{"compound": "LiCdI3", "space_group": "C2/m", "method": "r2SCAN+rVV10", "formation energy [eV per atom]": -0.9}